At the r2SCAN level, C on the Si site paired with F on the O site in low quartz (O<sub>2</sub>Si) (charge -1, C1 symmetry, local vibrational mode: the 2nd highest of 3, in a phonon gap) shows a tilt of the defect C atom's oscillation direction away from the c-axis of 52 degrees.